BaAgZnGa₂ [I4̄m2] was studied in r2SCAN+SOC, where its formation energy from the elements equals -0.35 eV per atom.
Ba3CaSe4 [P4/mmm] (-3% uniaxial strain along [110]) was studied in DFT (r2SCAN) (remark: without LO-TO splitting), where its top zone-centre optical mode equals 188 cm⁻¹.
Within rSCAN, LaPtSb [P63mc] is found to have a volume per atom of 25.4 Å^3/atom.
Pd₃In [Pm3̄m] (under biaxial strain of -1.5% in the (111) plane) was studied in DFT (LDA), where its lowest optical phonon frequency at Γ (imaginary shown as negative) equals 130.0 cm⁻¹.
Within SevenNet-l3i5 (machine-learned potential), Sc₃CoAl₃Ge₂ [P6̄2m] is found to have a formation energy from the elements of -0.75 eV per atom.
Within DFT (r2SCAN), Zn4SSe2Te [I-42m] (-2% uniaxial strain along [001]) is found to have a mean lateral strain ε_lat of 0.751 %.
Cs2Ac2SeS3 [Pm] (+1.6% uniaxial strain along [100], other dimensions held) was studied in hybrid DFT (HSE06), where its calculated minimum direct band gap equals 3.439 eV.
Hf₂ZrC₃ [I4/mmm] was studied in WC, where its N(E) within ~0.2 eV of EF equals 0.141 states/eV per atom.
MgZnSi₂As₄ [Pc] was studied in B1WC (remark: doubtful: it includes the strain energy of another functional's geometry), where its formation energy referenced to the Pna21 phases of MgSiAs₂ and ZnSiAs₂ equals 9.435 meV atom⁻¹.
Within PET-OMat-S (machine-learned potential), ScZr₄NbSi₄ [P4/m] is found to have a formation energy from the elements of -0.85 eV per atom.
Within DFT (LDA), Si₃C [Imm2] (constrained to the Ge₃C lattice) is found to have a N(E) within ~0.2 eV of EF of 0.103 states/eV per atom.
Within DFT (r2SCAN), Mg₂Pb₂SnS₅ [R3m] (pressure: 4 GPa) is found to have a ΔV/V0 of -5.327 %.
Sr₂Au₄ZnAgAl₄ [C2/m] (pressure: 1 GPa) was studied in DFT (r2SCAN), where its lowest optical phonon frequency at Γ (imaginary shown as negative) equals 46.66 cm⁻¹.
SrPt₃In₂ [P6/mmm] was studied in hybrid DFT (HSE06), where its calculated electronic band gap equals 0.00 eV.
Within DFT (PBEsol), Rb₂LaBiSe₄ [P2/m] is found to have an average ε∞ of 6.821 and a mean long-wavelength refractive index of 2.612.
Within DFT (LDA), HfZr₃Se₆Te₂ [P3m1] (under biaxial strain of +1.5% in the (0001) plane, other dimensions fixed) is found to have a N(E) within ~0.4 eV of EF of 0.243 states/eV per atom.